Within r²SCAN, an In atom (bonded to 4 O; to 5 O without the defect; 2.51 Å from the defect) at an O vacancy holding one H (charge +1; as H on metal; the missing O was bonded to 2 In and 1 Zn; nearest metals In at 2.1 Å, Zn at 2.5 Å, In at 2.6 Å, Zn at 2.9 Å and Zn at 3.7 Å) in amorphous InGaZnO4 of low density (4.75 g/cm³) (remark: such values missed their lab check, which had only other elements; a learned potential made the glass) is found to have a ¹¹⁵In quadrupolar coupling constant C_Q of -332 MHz and an electric field gradient asymmetry parameter of 0.80.